{"formula": "AmSb", "sg": "R-3m", "case": "La_{Am} center, 1 in 14", "xc": "GGA-PBEsol", "ΔE_sub [eV]": -0.7}